{"compound": "Pd5Pt2Zn", "space_group": "Pbam", "method": "r2SCAN meta-GGA", "Pd 4d orbital occupancy per atom": 9.3, "Pd 4d-band center vs. E_F (occupied states) [eV]": -2.69, "Pt 5d orbital occupancy per atom": 9.0, "Pt 5d-band center vs. E_F (occupied states) [eV]": -2.93, "Zn 3d orbital occupancy per atom": 10, "Zn 3d-band center vs. E_F (occupied states) [eV]": -7.00}
{"compound": "CuBi2SbO6", "space_group": "P21/c", "method": "r2SCAN meta-GGA", "Sb 5s orbital occupancy per atom": 0.7, "occupied Sb 5s band center relative to the valence band maximum [eV]": -9.41, "Sb 5p orbital occupancy per atom": 1.1, "occupied Sb 5p band center relative to the valence band maximum [eV]": -6.25, "O 2p orbital occupancy per atom": 5.0, "occupied O 2p band center relative to the valence band maximum [eV]": -4.11}
{"compound": "Ru3HfB", "space_group": "Pm-3m", "method": "r2SCAN meta-GGA", "Hf 5d orbital occupancy per atom": 2.7, "Hf 5d-band center vs. E_F (occupied states) [eV]": -2.30, "Ru 4d orbital occupancy per atom": 7.2, "Ru 4d-band center vs. E_F (occupied states) [eV]": -2.45, "B 2p orbital occupancy per atom": 2.4, "B 2p-band center vs. E_F (occupied states) [eV]": -4.25}
{"compound": "Au10Pd2La", "space_group": "Fmmm", "method": "r2SCAN meta-GGA", "La 5d orbital occupancy per atom": 1.9, "La 5d-band center vs. E_F (occupied states) [eV]": -3.57, "La 4f orbital occupancy per atom": 0.2, "La 4f-band center vs. E_F (occupied states) [eV]": -2.58, "Pd 4d orbital occupancy per atom": 9.4, "Pd 4d-band center vs. E_F (occupied states) [eV]": -2.53}
{"compound": "CaFe2NpO6", "space_group": "P1", "method": "r2SCAN+U", "O 2p orbital occupancy per atom": 4.9, "occupied O 2p band center relative to the valence band maximum [eV]": -3.75}
{"compound": "Ru3PuC", "space_group": "Pm-3m", "method": "r2SCAN meta-GGA", "C 2p orbital occupancy per atom": 3.1, "C 2p-band center vs. E_F (occupied states) [eV]": -5.66}
{"compound": "C26H39Cl2N2O4Sc", "space_group": "C2", "method": "r2SCAN+rVV10", "N 2p orbital occupancy per atom": 3.7, "occupied N 2p band center relative to the valence band maximum [eV]": -3.54, "H 1s orbital occupancy per atom": 0.7, "occupied H 1s band center relative to the valence band maximum [eV]": -5.04, "Sc 3d orbital occupancy per atom": 1.3, "occupied Sc 3d band center relative to the valence band maximum [eV]": -1.68}
{"compound": "Zr2SiSb3", "space_group": "P-4m2", "method": "r2SCAN meta-GGA", "Zr 4d orbital occupancy per atom": 3.2, "Zr 4d-band center vs. E_F (occupied states) [eV]": -2.33, "Si 3p orbital occupancy per atom": 2.8, "Si 3p-band center vs. E_F (occupied states) [eV]": -3.54, "Sb 5s orbital occupancy per atom": 1.6, "Sb 5s-band center vs. E_F (occupied states) [eV]": -9.62}